- transition state for MoCl5 + SiH(NH2)3 → MoHCl4 + SiCl(NH2)3 in the gas phase, doublet path; second reactant: a molecular model of a hydride on nitride; surface modeled: silicon nitride: ωB97X-D3(BJ) imaginary frequency magnitude 114 cm^-1, length of the additional Mo-Si bond between the two reactants 3.22 Å, Mayer bond order of the extra molybdenum–silicon bond connecting the two reactant fragments 0.21, net charge of the first reactant fragment from Hirshfeld population analysis -0.17 e, summed atomic spin populations Σρ_spin of the reactant 1 fragment 1.01
- gas-phase dissociative electron attachment e⁻ + SiMeF2 → SiMeF + F⁻: PBE0-D3(BJ)//ωB97X-D3(BJ) (remark: not checked against measurements) reaction threshold energy from thermochemistry at 0 K 1.99 eV
- additional gallium atom in the amorphous Si3N4 matrix, q = +2 e, Fermi level in mid-gap, arithmetic mean over the global-minimum sites of the cells: r²SCAN (remark: not checked against measurements; a learned potential made the glass; the guest binds to a flaw of the glass in some cells; the glass settled further in some cells; charge or spin leaves the guest in some cells) insertion energy relative to bulk Ga 2.21 eV, solution energy referenced to the isolated Ga atom -0.63 eV
- substrate-free Hf0.5Zr0.5O2 film 8 cation layers thick, cut parallel to the (100) plane of the tetragonal P42/nmc crystal, orientation given for a 3.6 Å × 3.6 Å × 5.2 Å cell, alternating hafnium and zirconium planes, biaxial strain ε = +3%, bare surfaces: one-shot HSE06 on r2SCAN+rVV10 orbitals and geometries (remark: this method missed its lab check; it may have no barrier to the lower form; only metastable; the k-mesh can miss a band edge) E_vac − E_VBM(bulk) averaged over both surfaces 7.77 eV
- isolated neutral V–Tc diatomic system, minimum-energy electronic state among those found: scalar-relativistic r2SCAN HOMO energy at 1.2 Å -3.74 eV, HOMO energy at 1.3 Å -3.84 eV, HOMO energy at 1.4 Å -3.99 eV, HOMO energy at 1.5 Å -4.15 eV, HOMO energy at 1.6 Å -4.30 eV
- OH-terminated α-cristobalite SiO2(101) with 4.9 single Si-OH groups per nm², band of the Si-H stretch of SiH3 bonded to O (the higher in wavenumber of 2 such; 2 modes per cell) at the reacting site before the step O-SiH3* + H2O → O-SiH2(OH)* + H2 (earlier: SiH3(NiPr2) binds at O-H and loses NiPr2 as HNiPr2), slab model with a cell area of 1.6 nm²: GGA-PBEsol (remark: such values missed their lab check in r2SCAN+rVV10) harmonic freq. (intensity-weighted avg.) 2177 cm^-1
- β-Si3N4(0001) with 6.0 OH and 6.0 NH per nm², bis(ethylcyclopentadienyl)ruthenium adsorbed, 1.50 nm² cell: transition-state theory on rev-vdW-DF2//r2SCAN+rVV10 (remark: not checked against measurements; the slab has a lower form) Arrhenius activation energy for molecular desorption (250 °C) 0.65 eV, log10 k_des (k_des in s⁻¹) for desorption of the intact molecule at 150 °C 10.0, log10 k_des (k_des in s⁻¹) for desorption of the intact molecule at 250 °C 11.5, log10 k_des (k_des in s⁻¹) for desorption of the intact molecule at 350 °C 12.5
- amorphous TiO2 with 4.1×10¹⁴ OH/cm², reaction C5H7O2* + H2 → Hacac + H* at a full inhibitor layer of acetylacetone (enol) (bound by Hacac + OH* → C5H7O2* + H2O; 2.0 per nm²), A = 1.46 nm², P = 10 Pa: transition-state theory on HSE06-D3(BJ)//r2SCAN+rVV10 (remark: r2SCAN+rVV10 missed its lab check on layers' densities and losses; one patch of a glass that a learned potential made; the loss may only thin the layer) log10 of the site-normalized net reaction rate in s⁻¹ at 150 °C, with competing channels neglected -17.3, log10 of the site-normalized net reaction rate in s⁻¹ at 250 °C, with competing channels neglected -12.5, log10 of the site-normalized net reaction rate in s⁻¹ at 350 °C, with competing channels neglected -9.4, log10 of the site-normalized net reaction rate in s⁻¹ at 450 °C, with competing channels neglected -7.4
- a shorted capacitor of polar (Pca21) Hf0.5Zr0.5O2 (111) between Ru(0001) electrodes, 6 cation planes thick, ordered alloy, hcp Ru strained to fit the film, abrupt single-domain model, polarization counted from cubic fluorite, with Y in place of all the outermost cations and 1/2 O removed for each outermost cation at its top interface, polarized toward the top interface: PBEsol on r2SCAN+rVV10 geometries (remark: the same calculation in HSE06 missed its lab check) Schottky barrier for electrons ΦBn (P away from the contact) 1.51 eV, conduction-band offset from the electrode Fermi level (P toward the interface) 1.78 eV, hole injection barrier at the electrode from which the polarization points away 2.45 eV, hole barrier Φh at the interface with positive bound polarization charge 2.18 eV
- amorphous InGaZnO4 quenched at 3 K/ps, Ga atom (bonded to 4 O; 3.68 Å from the defect) at an O vacancy holding one H (charge +1; as H on metal; the missing O was bonded to 2 In, 1 Ga and 1 Zn; nearest metals Ga at 1.6 Å, Zn at 2.0 Å, In at 2.2 Å, In at 2.6 Å and Zn at 3.3 Å): r²SCAN (remark: not checked against measurements; a learned potential made the glass; without the cell's charged background, about 0.2 eV higher per unit of positive charge; with the core hole its sign may differ) initial-state ΔBE(Ga 1s) vs. the Ga mean in the defect-free film 0.09 eV, change in the atom's initial-state Ga 1s binding energy on introducing the defect 0.09 eV
- hexagonal Ru [P6_3/mmc], Hf_Ru at the (10-12) CTB: PBEsol on r2SCAN geometries (remark: not checked against measurements) segregation energy at the smaller site in the fault plane (negative = bound) 0.242 eV, E_seg at the most stable site near the fault, negative for binding -0.946 eV
- amorphous InGaZnO_x (In/Ga/Zn molar ratio 1/3/6), Zn atom (bonded to 3 O; to 4 O without the defect; 1.72 Å from the defect) at an O vacancy (charge 0; the missing O was bonded to 1 In, 1 Ga and 2 Zn; nearest metals Ga at 1.7 Å, Zn at 1.7 Å, Zn at 1.9 Å, In at 2.8 Å and Ga at 3.5 Å): r²SCAN (remark: not checked against measurements; a learned potential made the glass; with the core hole its sign may differ) initial-state ΔBE(Zn 1s) vs. the Zn mean in the defect-free film 0.97 eV, change in the atom's initial-state Zn 1s binding energy on introducing the defect 0.75 eV
- reaction AlH2(N(CH3)2)* → AlH(N(CH3)2)* + H* on Al-terminated θ-CuAl2(001): RPBE//rev-vdW-DF2 Ea from the adsorbed reactant 0.78 eV, ETS relative to the gas-phase reactant -0.64 eV
- Si (001) (2×1 phase, H-capped elsewhere), band of the rock of AsH2 bonded to Ge (one mode per cell) at the reacting site after the step AsH3(g) → AsH2* + H* (at the two atoms of one dimer (bare Ge and bare Ge)), slab model with a cell area of 2.4 nm²: r2SCAN+rVV10 (remark: not checked against measurements; this method's intensities are noisy on Si and Ge, and weak ones by twofold or more; the product may have lower forms) out-of-plane IR intensity per cell 0.4 km/mol
- Cl2 on Ta-ended bare θ-TaN(0001), coverage 1.12 per nm², reacted: split into 2 × Cl (on Ta), 1 Cl-Cl bond opened: RPBE (remark: the same calculation in r2SCAN+rVV10 missed its lab check; the surface is metastable, as it has a lower form) reaction energy for chemisorption from the gas, with reaction at the surface (negative = exothermic) -6.21 eV
- amorphous InGaZnO_x (In/Ga/Zn molar ratio 3/2/1), O atom (bonded to 2 Ga and 1 Zn; 2.97 Å from the defect) at interstitial H (charge +1; as a hydroxyl; nearest metals In at 2.6 Å, Ga at 2.6 Å, In at 2.8 Å, In at 3.1 Å and In at 3.1 Å): LAK on r2SCAN geometries (remark: such values missed their lab check; a learned potential made the glass; includes a lasting rearrangement of the glass) ¹⁷O C_Q 4.14 MHz